With HSE06 on r2SCAN geometries, we obtain for an O atom (bonded to 2 In and 1 Zn; 2.88 Å from the defect) at interstitial H (charge -1; as H on metal; nearest metals Zn at 1.7 Å, Zn at 1.7 Å, Zn at 2.6 Å, Zn at 2.8 Å and Zn at 3.3 Å) in InGaZnO4 in the amorphous phase (remark: such values missed their lab check; a learned potential made the glass; usually not the lowest form at this charge; includes a lasting rearrangement of the glass) a quadrupole coupling C_Q of ¹⁷O of 5.63 MHz.